First-principles data

Calculations on monoclinic C₁₀H₆O₆ (C2/c, No. 15) (at a pressure of 6 GPa) with r²SCAN+D3(BJ) yield a softest optical mode frequency at q = 0 (negative if unstable) of 82.35 cm⁻¹.
With GGA-PBEsol, we obtain for monoclinic Ir₃Se₂Te₄ (C2/m, No. 12) a softest optical mode frequency at q = 0 (negative if unstable) of 65.46 cm⁻¹.